Calculated properties

| formula | symmetry | case | method | remark | result |
|---|---|---|---|---|---|
| PbCa4Te5 | I4/mmm | - | LDA | - | mh* (harmonic average over directions) 0.173 m_0 |
| RbGaF3 | P-1 | - | SCAN+rVV10 | doubtful | mh* (harmonic average over directions) 5.148 m_0 |
| NaAcPb2S4 | I4/mmm | - | PBEsol | - | mh* (harmonic average over directions) 0.134 m_0; polycrystalline shear modulus in the Voigt-Reuss-Hill approximation 27.58 GPa; Hill Young's modulus EH 70.77 GPa; elastic tensor component C11 138.9 GPa; elastic tensor component C12 19.17 GPa |
| Mg3HgTe4 | Cm | - | r2SCAN | - | mh* (harmonic average over directions) 0.252 m_0 |
| Sr3SiS | Imma | - | r2SCAN | - | mh* (harmonic average over directions) 1.304 m_0; polycrystalline shear modulus in the Voigt-Reuss-Hill approximation 14.75 GPa; Hill Young's modulus EH 38.65 GPa; ν_VRH 0.310; longitudinal sound velocity vl (polycrystalline) 4.140 km s⁻¹; transverse wave speed cT in a polycrystalline solid 2.171 km s⁻¹ |
| Pb4Na2Rb2SbAs3 | Cm | - | HSE06 | - | mh* (harmonic average over directions) 0.387 m_0; energy of mixing ΔE_mix (reference states: RbNaPb2As2 and RbNaPb2Sb2, both in space group P3m1) 3.846 meV per atom |
| Hf2SnS5Se | Cm | - | rVV10 | - | mh* (harmonic average over directions) 0.551 m_0; polycrystalline shear modulus in the Voigt-Reuss-Hill approximation 20.70 GPa; Hill Young's modulus EH 51.91 GPa; ν_VRH 0.254 |
| RbKCs2As6 | Fmm2 | - | r2SCAN | - | mh* (harmonic average over directions) 0.555 m_0 |
| TlO3Cl | R3m | - | HSE06 | doubtful: it relaxed to a cell whose proportions differ from the given one's by over 8% | mh* (harmonic average over directions) 2.896 m_0 |
| SnAt2 | P63mc | 2D form, 2L | LDA | - | mh* (harmonic average over directions) 0.939 m_0 |
| YGaO3 | R-3c | - | rSCAN | - | mh* (harmonic average over directions) 1.167 m_0 |
| Sn2SrRb2S4 | C2/m | - | PBEsol | - | mh* (harmonic average over directions) 0.501 m_0 |
| CaOCl | C2/m | 2D form, 1L nanosheet | r2SCAN+D3(BJ)-ATM | - | mh* (harmonic average over directions) 1.741 m_0 |
| CdTlF2Br | P4mm | - | r2SCAN+rVV10 | - | mh* (harmonic average over directions) 1.529 m_0 |
| Cd2MgSSe2 | Imm2 | - | HLE17 | doubtful | mh* (harmonic average over directions) 0.536 m_0 |
| CdPSe2S | C2/m | 2D form, 1L nanosheet | LDA+SOC | - | mh* (harmonic average over directions) 0.542 m_0 |
| CoAgCl3 | Cmc21 | - | rVV10 | not the ground state | mh* (harmonic average over directions) 2.708 m_0; largest single-site spin moment (m_max) 2.421 μ_B |
| Li2SeI6 | R-3 | - | LDA | - | mh* (harmonic average over directions) 0.700 m_0 |
| Pb2GeBr6 | P-31m | - | SG4 | - | mh* (harmonic average over directions) 0.980 m_0 |
| zinc aluminate (ZnAl2O4) | Cmcm | - | r2SCAN | - | mh* (harmonic average over directions) 1.454 m_0 |
| AgLi2AsSe3S | Cm | - | HSE06 | - | mh* (harmonic average over directions) 1.181 m_0; energy of mixing ΔE_mix (reference states: Li2AgAsS4 and Li2AgAsSe4, both in space group I-42m) 1.334 meV per atom |
| RbBeI3 | C2/m | - | MS1 | doubtful | mh* (harmonic average over directions) 1.801 m_0 |
| Ga2AgLiS4 | I-4 | - | r2SCAN | doubtful | mh* (harmonic average over directions) 1.795 m_0 |
| AuMnO3 | P21/m | - | HISS | not the ground state; doubtful | mh* (harmonic average over directions) 2.514 m_0 |
| CaSr2Ba3O6 | C2 | - | PBEsol | - | mh* (harmonic average over directions) 2.154 m_0; energy of mixing ΔE_mix (reference states: Sr5CaO6 and Ba5CaO6, both in space group C2/m) 14.45 meV per atom |
| AgCaTeCl | C2/m | - | r2SCAN+D3(BJ) | - | mh* (harmonic average over directions) 0.568 m_0 |
| MgCa2S3 | P-3m1 | - | LDA | - | mh* (harmonic average over directions) 0.494 m_0 |
| 1T-hafnium diselenide | - | 2D form, 2L | r2SCAN+D3(BJ) | - | mh* (harmonic average over directions) 0.199 m_0 |
| YGaI4 | C2/m | sheet, 1 layer | TASK | - | mh* (harmonic average over directions) 0.665 m_0 |
| CuScBaSe3 | P21/m | - | PBEsol | doubtful: the gap is so narrow that the bands may be inverted | mh* (harmonic average over directions) 0.573 m_0 |
| Lu4C3 | I-43d | - | AM05 | - | mh* (harmonic average over directions) 0.139 m_0 |
| Li2TeI6 | R-3 | - | r2SCAN+D3(BJ) | - | mh* (harmonic average over directions) 1.308 m_0 |